DFT results

vdW-DF run on Mo4Ta2TiW2 [C2/m, No. 12], (100) surface, slab thickness = 6.4 Å (remark: doubtful: it includes the strain energy of another functional's geometry) finished: surface energy = 3.05 J m⁻²
DFT (PBEsol) run on BeZn2SeTe2 [P3m1], (11-20) surface, 4.1 Å film finished: E_vac − E_CBM = 2.93 eV
DFT-LDA run on NbRh3 [Pm-3m, No. 221] finished: average DOS within approximately ±0.2 eV of the Fermi level = 0.579 states/eV per atom, average electron speed at the Fermi level = 5.176 10⁵ m/s
HSE06 hybrid DFT run on calcium scandium oxide (CaSc2O4) [I4_1/amd, No. 141] finished: theoretical largest energy gap near the Fermi level = 5.561 eV, theoretical ε(lowest unoccupied) − ε(highest occupied) = 5.561 eV
rMS-RPBEl run on Ca3Cu8Ga3 [P-1, No. 2], hafnium incorporated on the calcium sublattice (15-fold site), 1 out of 6 finished: average DOS within approximately ±0.4 eV of the Fermi level = 0.424 states/eV per atom
HLE16 run on CrH6K3 [Fm-3m, No. 225] finished: largest single-site spin moment (m_max) = 3.489 μB
r2SCAN-L run on Zr3Pd2Zn [P4mm], neutral Pd vacancy (14-fold site), 24-atom cell, from the pure elements (remark: doubtful: it includes the strain energy of another functional's geometry) finished: ΔEf = 2.02 eV
HSE06+D3 run on AsITe [P2_1/m, No. 11], sheet, 1 ML finished: theoretical lowest direct band-gap energy E_dir = 1.660 eV
HISS+SOC run on V2W, (10-10) film, about 11 Å thick ({211} on the underlying cubic axes), with Cr for the outermost V finished: theoretical VBM–CBM gap = 0.00 eV
HSE06 hybrid DFT run on Ru5Si4Ta, (101) film, approximately 9 Å thick, indexed in the ordered unit cell, with Co on the outermost Ru sites finished: average DOS within approximately ±0.2 eV of the Fermi level = 0.200 states/eV per atom, spin polarization near EF = 10.58 %, largest single-site spin moment (m_max) = 1.547 μB
DFT (PBEsol) run on CrF7Na2Ni [Imma, No. 74], neutral nickel-on-chromium antisite defect, 44-atom supercell, elemental reference states (remark: not the ground state) finished: ΔEf = 3.77 eV
DFT (PBEsol) run on Ni2Pd [P-3m1, No. 164], (10-10) surface, slab thickness = 4.5 Å finished: surface energy = 2.14 J m⁻²
vdW-DF3-opt2 run on BaGa4SrTe8 [C222, No. 21] finished: cell volume per atom = 33.6 Å³/atom
r2SCAN meta-GGA run on 2H-barium nickel trioxide, calcium incorporated on the barium sublattice, 1 out of 6 finished: theoretical largest energy gap near the Fermi level = 1.667 eV, theoretical ε(lowest unoccupied) − ε(highest occupied) = 1.667 eV
PET-OMat-S (machine-learned potential) run on BaGaPd2 [R-3m, No. 166], (11-20) surface, slab thickness = 4.4 Å finished: surface energy = 0.77 J m⁻²
SevenNet-l3i5 (machine-learned potential) run on As10BaGe7P2 [P-1, No. 2] finished: ΔHf = -0.15 eV per atom